DFT results

We ran a search for hops corrected in HSE06 (with a learned potential, which alone relaxed some or all structures) on orthorhombic perovskite HoGaO3 and found that its HSE06 migration barrier of interstitial H along the lowest-energy path is 0.591 eV.
We ran an optimally tuned hybrid with spin-orbit coupling on monoclinic As2Se3 [P21/c] and found that its computed band gap is 2.22 eV. In experiments on it, the band gap is 2.1 eV (crystalline).